{"formula": "SnSi4C5", "sg": "P3m1", "xc": "GFN1-xTB (tight binding)", "bulk modulus K [GPa]": 199}
{"formula": "trigonal Sr2BaO3", "sg": "P-3m1", "xc": "rigid-ion Morse (force field)", "bulk modulus K [GPa]": 69}
{"formula": "trigonal Cd4S2SeTe", "sg": "P3m1", "xc": "MACE-MPA-0 (machine-learned potential)", "bulk modulus K [GPa]": 42}
{"formula": "Cs4HgCdTe2", "sg": "R-3m", "xc": "PET-OMAD-S (machine-learned potential)", "bulk modulus K [GPa]": 13}
{"formula": "monoclinic Ni3MnF8", "sg": "P2/m", "xc": "PET-OMat-S (machine-learned potential)", "bulk modulus K [GPa]": 101}
{"formula": "rhombohedral CdPbSeTe", "sg": "R3m", "xc": "PET-OMat-S (machine-learned potential)", "bulk modulus K [GPa]": 45}
{"formula": "tetragonal CoIrSi4", "sg": "P4/mmm", "xc": "SevenNet-l3i5 (machine-learned potential)", "remark": "doubtful: it relaxed to a cell whose proportions differ from the given one's by over 8%", "bulk modulus K [GPa]": 160}
{"formula": "trigonal Zn2Cd4S5Te", "sg": "P3m1", "xc": "r²SCAN+D3(BJ)", "bulk modulus K [GPa]": 62}
{"formula": "bcc Ta", "case": "2 GPa", "experimental value": "Ta (Im-3m) at ambient pressure: bulk modulus = 196.3 GPa", "xc": "r²SCAN", "bulk modulus K [GPa]": 211}
{"formula": "trigonal Se", "sg": "P3121", "experimental value": "bulk modulus = 9.27 GPa (hexagonal, piston displacement)", "xc": "PBE+SOC", "remark": "doubtful: it relaxed to a cell whose proportions differ from the given one's by over 8%", "bulk modulus K [GPa]": 9}
{"formula": "rhombohedral AlSc4N5", "sg": "R-3m", "xc": "PET-MAD-S 1.6 (machine-learned potential)", "bulk modulus K [GPa]": 210}
{"formula": "TiTaCo3Al3", "sg": "P-4m2", "xc": "PET-OMat-S (machine-learned potential)", "bulk modulus K [GPa]": 148}